Calculated properties

PBE gives ordered PtNiGe₀.₅Si₁.₅ (Pm) a shortest distance from Ni to its first shell of neighbours of 2.310 Å and a longest distance from Ni to its first shell of neighbours of 2.983 Å.